## Ca6SO2I6 (P-31m, No. 162)
r²SCAN+D3(BJ)-ATM results
mean electron mass: 0.77 m_e

## Al2Ge2O7 (C2/c, No. 15)
mBJ results
mean electron mass: 0.48 m_e

## Ga2Al4P5As (Cm, No. 8), +3% isotropic strain within the (001) plane
LDA results
mean electron mass: 0.38 m_e

## TlAg2BiCl6 (R-3, No. 148)
GGA-PBEsol results
mean electron mass: 0.60 m_e

## C4H6O2 (Fdd2, No. 43), at 4 gigapascals
r²SCAN results
mean electron mass: 1.57 m_e

## Mg2SeS (P-4m2), -3% uniaxial strain along [100], other dimensions held
LDA results
mean electron mass: 0.24 m_e

## ordered Sb2Se0.5S0.5Te2 (Pm, No. 6)
OFR2 results
remark: doubtful: the gap is so narrow that the bands may be inverted
mean electron mass: 0.26 m_e

## ordered Rb0.5K0.5CO (Cmcm, No. 63), under uniaxial strain of +1.5% in the [010] direction
mBJ results
mean electron mass: 0.73 m_e

## ilmenite-type ZnSiO3, uniaxial strain ∥ [0001]: +3.6%, transverse dimensions constant
GGA-PBEsol results
mean electron mass: 0.33 m_e

## TiS3 (P21/m), +4.5% shear strain between [010] and [001]
SCAN+rVV10 results
mean electron mass: 0.87 m_e

## ordered CuGa2S3I0.5Br0.5 (P1, No. 1), at 1.5 gigapascals
GGA-PBEsol results
mean electron mass: 0.21 m_e

## C6H14N4O4Te2 (P-1, No. 2)
rVV10 results
remark: doubtful
mean electron mass: 3.08 m_e

## C2H12N12O4 (C2/c, No. 15), at 1 gigapascals
LDA results
mean electron mass: 7.34 m_e

## CsCl-type CaO
r²SCAN results
mean electron mass: 0.62 m_e
measured: CaO (phase not stated): electron mass = 0.5 m_e (700 K, Hall mobility)

## SbNO (I2_12_12_1, No. 24), under uniaxial strain of -3% in the [001] direction
MS2 results
mean electron mass: 0.47 m_e

## GeS2 (I-42d, No. 122), +1% isotropic strain within the (100) plane
MS0 results
mean electron mass: 0.99 m_e